Computed values

interstitial B at the coincidence interface of tetragonal MoSi2(110) with two sheets of graphene, 1 solute atom/0.71 nm², supercell matching 4:13 surface cells, rotation θ = 13.9°, ε(graphene) = 2.1%, 1.8%
functional: RPBE+D4
remark: not checked against measurements; an idealized interface, with no sites tried inside the graphene
segregation energy from an interstitial site in bulk MoSi2 (negative if bound) (most stable site): -1.37 eV

interstitial C at the coincidence interface of tetragonal MoSi2(110) with O-terminated α-quartz SiO2(0001), 1 solute per 1.59 nm², 9:7 surface unit cell match, twist angle 19°, SiO₂ strain 4.4% and 4%
functional: RPBE
remark: not checked against measurements; an idealized interface, with no sites tried inside the SiO2; the partner has distorted
segregation energy from an interstitial site in bulk MoSi2 (negative if bound) (most stable site): -4.12 eV